HSE06 gives Cu2In2S3Te (space group C2) (+1.2% shear strain between [100] and [010]) a calculated minimum vertical band gap of 1.159 eV, an E(ε) − E(0) of 0.377 meV/atom and a shear component of the stress tensor of 0.430 GPa.
PBEsol gives Sr6SnGeNF (space group F-43m, cubic) a Hill-averaged shear modulus GH of 33.38 GPa, a polycrystalline Young's modulus (Hill) of 78.93 GPa, a c11 of 86.38 GPa, a c12 of 18.95 GPa, a c44 of 33.15 GPa and a Hill-averaged Poisson ratio of 0.182.
PET-OMat-S (machine-learned potential) gives Mn3Pd2 (space group P4/mmm) (remark: not the ground state) a lowest Γ-point phonon frequency excluding acoustic modes (imaginary reported as negative) of 54.84 cm-1.
HSE06 gives Sr2AlNbO6 (space group Fm-3m) (+1% biaxial strain in the (110) plane) a calculated minimum vertical band gap of 4.419 eV.